First-principles data

- ZnI2O6 (P3), neutral I vacancy (site 2 of 2), 27-atom cell: PBE+D3(BJ) mean outward shift of the defect site's first shell of neighbours 0.398 Å, largest shift of a host atom 0.771 Å
- Mg3Zn2O5 (C2/m), neutral O vacancy (next to 2 Mg and 4 Zn), 30-atom cell: GGA-PBEsol mean outward shift of the defect site's first shell of neighbours -0.068 Å, largest shift of a host atom 0.142 Å
- Pb4S2SeTe (R3m), neutral S-on-Se antisite, under -2% of biaxial strain in the (0001) plane, 32-atom cell: GGA-PBE mean outward shift of the defect site's first shell of neighbours -0.056 Å, largest shift of a host atom 0.084 Å
- VNbO4 (P-421m), neutral Nb vacancy, 24-atom cell: GGA-PBEsol mean outward shift of the defect site's first shell of neighbours 0.136 Å, largest shift of a host atom 0.324 Å